Computed values

When C6H6* on Rh(100) is calculated with r²SCAN+rVV10//rev-vdW-DF2 (remark: the same calculation in rev-vdW-DF2 missed its lab check), the energy of adsorption (negative = exothermic) is -3.36 eV and the formation energy referenced to gas-phase CH4 and H2 is 3.91 eV.
We ran vdW-DF2 on hexafluorobutadiene adsorbed on W(110), with half a layer of O in threefold hollows (2×1) (coverage 0.88 per nm², intact) (remark: not checked against measurements) and found that its adsorption energy, defined as E(adsorbate/surface) − E(surface) − E(free adsorbate) is -0.13 eV.
We ran rev-vdW-DF2 on CH3OH on acac-precovered Ru(0001) (2.5 acac/nm²) (1.59 nm² cell, acac: acetylacetonate) (remark: this method missed its lab check on clean surfaces) and found that its energy of adsorption (negative = exothermic) is -0.83 eV.
When O2 adsorbed on graphite(0001) (not dissociated, surface concentration 0.77E14 cm-2) is calculated with r²SCAN+rVV10 (remark: not checked against measurements), the adsorption energy, defined as E(adsorbate/surface) − E(surface) − E(free adsorbate) is -0.13 eV.